Simulation summary

| Compound | Space group | System | lab value | Theory | Remark | Formation energy from the elements [eV/atom] |
|---|---|---|---|---|---|---|
| tetragonal Zr<sub>2</sub>Pd<sub>2</sub>InP | I-42d, No. 122 | - | - | DFT-PBEsol | - | -0.73 |
| cubic SrHfO3 | Pm-3m | started as Pmmm | SrHfO3 (Pnma): formation enthalpy = -426.26 kcal/mol, or -3.6969 eV/atom (298 K) | DFT-PBEsol | - | -3.47 |
| tetragonal Pt<sub>5</sub>AgSi | P4/mmm, No. 123 | - | - | optB88-vdW | - | -0.23 |
| tetragonal ZrNiAuSi<sub>2</sub> | I-4m2, No. 119 | - | - | r2SCAN+rVV10 | - | -0.56 |
| tetragonal PtAl<sub>4</sub>Si | P4/mmm, No. 123 | - | - | DFT (r2SCAN) | - | -0.51 |
| Pd5Ag2Te | I4mm | - | - | PET-OMat-S (machine-learned potential) | - | -0.15 |
| trigonal Pb<sub>3</sub>Se<sub>2</sub>Te | P31m, No. 157 | - | - | DFT (r2SCAN) | - | -0.48 |
| trigonal AuNi<sub>2</sub>InSn<sub>4</sub> | P-3m1, No. 164 | - | - | DFT-PBEsol | - | -0.21 |
| rhombohedral Au<sub>3</sub>In<sub>2</sub> | R-3m, No. 166 | - | - | rSCAN | doubtful: it includes the strain energy of another functional's geometry | -0.14 |
| tetragonal Co<sub>4</sub>MgIn<sub>3</sub> | P4/mmm, No. 123 | - | - | DFT (LDA) | doubtful: it includes the strain energy of another functional's geometry | 0.06 |
| SrCaSn2O6 | P4/mmm | - | - | DFT-PBEsol | - | -2.25 |
| tetragonal Pb<sub>2</sub>SnMg<sub>2</sub>Se<sub>5</sub> | I4mm, No. 107 | - | - | PET-OMat-S (machine-learned potential) | - | -0.73 |
| BaSrMg5Au5 | Pmmm | - | - | DFT (r2SCAN) | - | -0.57 |
| cubic NbRuCo<sub>4</sub> | F-43m, No. 216 | - | - | DFT (LDA) | doubtful | -0.12 |
| orthorhombic ZnGeP<sub>2</sub> | Aem2, No. 39 | - | ZnGeP2 (I-42d): formation enthalpy = -96.7 kJ/mol, or -0.251 eV/atom | DFT (LDA) | doubtful: it includes the strain energy of another functional's geometry | -0.18 |
| tetragonal Ta<sub>8</sub>Ni<sub>3</sub>Pt | I4<sub>1</sub>22, No. 98 | - | - | PET-OMat-S (machine-learned potential) | - | -0.29 |